{"formula": "CrNi₅P", "sg": "P4/mmm", "case": "Se dopant on a P site, 1 in 4", "xc": "r2SCAN meta-GGA", "lattice constant a [Å]": 3.590, "lattice constant c [Å]": 6.263, "mean distance from the doped site to its 8 nearest neighbours [Å]": 2.298, "change in volume per atom [%]": 1.888}
{"formula": "molybdenum diphosphide (MoP₂)", "sg": "Cmc2₁", "case": "Au dopant on a Mo site, 1 in 12", "xc": "r2SCAN meta-GGA", "lattice constant a [Å]": 3.161, "lattice constant b [Å]": 11.29, "lattice constant c [Å]": 5.043, "mean distance from the doped site to its 7 nearest neighbours [Å]": 2.611, "change in volume per atom [%]": 1.659}
{"formula": "WMn₂Si", "sg": "Fm-3m", "xc": "r2SCAN meta-GGA", "lattice constant a [Å]": 5.749}
{"formula": "Heusler MnCo2Si", "sg": "Fm-3m", "case": "Al substituting for Co, 1 in 16", "xc": "r2SCAN meta-GGA", "lattice constant a [Å]": 5.613, "mean distance from the doped site to its 8 nearest neighbours [Å]": 2.497, "change in volume per atom [%]": 1.581}
{"formula": "Ag₂HgSnS₂Se₂", "sg": "C2", "xc": "HSE06 hybrid DFT", "lattice constant a [Å]": 13.56, "lattice constant b [Å]": 5.879, "lattice constant c [Å]": 5.897, "β of the conventional cell [°]": 115.4}
{"formula": "AgCo2NiF8", "case": "(010) film, about 10 Å thick (on the ordered crystal's own axes)", "xc": "GGA-PBEsol", "remark": "not the ground state", "lattice constant a [Å]": 6.467, "lattice constant b [Å]": 6.628, "mean distance to the nearest neighbour [Å]": 1.990, "height between the outermost atoms [Å]": 9.205}
{"formula": "Ga4NP3", "sg": "P3m1", "xc": "r2SCAN meta-GGA", "lattice constant a [Å]": 3.696, "lattice constant c [Å]": 12.15, "density [g/cm³]": 4.457, "mean distance to the nearest neighbour [Å]": 2.204, "shortest distance between two atoms [Å]": 1.961}
{"formula": "Mn₃Rh₂Pt", "sg": "P-3m1", "xc": "GGA-PBEsol", "lattice constant a [Å]": 4.271, "lattice constant c [Å]": 10.46, "density [g/cm³]": 11.37, "mean distance to the nearest neighbour [Å]": 2.597, "shortest distance between two atoms [Å]": 2.582}
{"formula": "copper germanium sulphide (Cu₂GeS₃)", "sg": "Imm2", "case": "Be dopant on a Ge site, 1 in 5", "xc": "r2SCAN meta-GGA", "lattice constant a [Å]": 3.644, "lattice constant b [Å]": 11.06, "lattice constant c [Å]": 5.323, "mean distance from the doped site to its 4 nearest neighbours [Å]": 2.138, "change in volume per atom [%]": -2.346}
{"formula": "In₃Ga₃As₄Sb₂", "sg": "Pmm2", "case": "Si dopant on a Sb site (next to 4 In), 1 in 4", "xc": "r2SCAN meta-GGA", "lattice constant a [Å]": 4.199, "lattice constant b [Å]": 4.202, "lattice constant c [Å]": 18.33, "mean distance from the doped site to its 4 nearest neighbours [Å]": 2.593, "change in volume per atom [%]": -2.398}
{"formula": "In₅AlNP₅", "sg": "Cm", "xc": "r2SCAN meta-GGA", "lattice constant a [Å]": 20.92, "lattice constant b [Å]": 4.009, "lattice constant c [Å]": 6.962}
{"formula": "OsRuP₄", "sg": "P2/m", "xc": "HSE06 hybrid DFT", "lattice constant a [Å]": 5.087, "lattice constant b [Å]": 2.888, "lattice constant c [Å]": 5.884}
{"formula": "Sr2Rh4ZnSn3", "sg": "C222", "case": "Al substituting for Sn (5-fold site), 1 in 9", "xc": "r2SCAN meta-GGA", "lattice constant a [Å]": 6.314, "lattice constant b [Å]": 6.310, "lattice constant c [Å]": 10.60, "mean distance from the doped site to its 5 nearest neighbours [Å]": 2.486, "change in volume per atom [%]": -1.281}
{"formula": "Cd₄GeSe₆", "sg": "Cc", "xc": "r2SCAN meta-GGA", "lattice constant a [Å]": 13.00, "lattice constant b [Å]": 7.503, "lattice constant c [Å]": 13.01}
{"formula": "lanthanum diselenide (LaSe₂)", "sg": "Pma2", "case": "S dopant on a Se site (site 4 of 4), 1 in 16", "xc": "r2SCAN meta-GGA", "lattice constant a [Å]": 8.493, "lattice constant b [Å]": 4.274, "lattice constant c [Å]": 8.635, "mean distance from the doped site to its 2 nearest neighbours [Å]": 2.703, "change in volume per atom [%]": -0.655}
{"formula": "SbTe", "sg": "P-3m1", "case": "Cd substituting for Sb (site 1 of 3), 1 in 18", "xc": "rev-vdW-DF2", "lattice constant a [Å]": 4.318, "lattice constant c [Å]": 23.75, "mean distance from the doped site to its 6 nearest neighbours [Å]": 3.072, "change in volume per atom [%]": -0.705}